Crystal	Symmetry	Case	Functional	Remark	Result
CuAl2 (copper dialuminide)	I4/mcm	freestanding [100]-oriented nanowire, 0.6 nm in diameter,, 12 atoms per repeat, as Al8Cu4	r2SCAN meta-GGA	not checked against measurements; partly reconstructed from the ideal cut	excess energy over the bulk crystal (0 K) 0.914 eV/atom; excess energy per nominal surface area (0 K) 1.54 J/m²
the reaction CHCCHCH(C)O* → CHCCH* + CCHO* on Mo(111)	-	-	harmonic transition-state theory on RPBE//rev-vdW-DF2	-	log10 of the forward rate constant in s⁻¹ (200 °C) 7.4; log10 of the forward rate constant in s⁻¹ (300 °C) 8.5; log10 of the forward rate constant in s⁻¹ (400 °C) 9.3; log10 of the backward rate constant in s⁻¹ (300 °C, per site at unit coverages) 0.8